According to MACE-MPA-0 (machine-learned potential), ZnMn2C in R3m has a frequency of the lowest Γ-point optical mode (negative values denote imaginary frequencies) of 106.2 cm⁻¹.
According to DFT-PBEsol, Y2FeC2 in C2/m has a frequency of the lowest Γ-point optical mode (negative values denote imaginary frequencies) of 130.8 cm⁻¹.
At the DFT-PBEsol level, Cu3Ag in P4/nmm shows a frequency of the lowest Γ-point optical mode (negative values denote imaginary frequencies) of 65.61 cm⁻¹.
At the DFT-PBEsol level, Ag8AuPt2 in C2/m shows a frequency of the lowest Γ-point optical mode (negative values denote imaginary frequencies) of 73.49 cm⁻¹.
According to DFT-PBEsol, TiTa2Nb2 in C2/m has a frequency of the lowest Γ-point optical mode (negative values denote imaginary frequencies) of 78.46 cm⁻¹.
According to DFT-PBEsol, Zn6AgAu8 in R-3 has a frequency of the lowest Γ-point optical mode (negative values denote imaginary frequencies) of 33.14 cm⁻¹.
According to PET-OMat-S (machine-learned potential), Ti2AgAl3 in P3m1 has a frequency of the lowest Γ-point optical mode (negative values denote imaginary frequencies) of 47.63 cm⁻¹.
At the PET-MAD-S 1.6 (machine-learned potential) level, Ga3NPSb in P3m1 shows a frequency of the lowest Γ-point optical mode (negative values denote imaginary frequencies) of 49.05 cm⁻¹.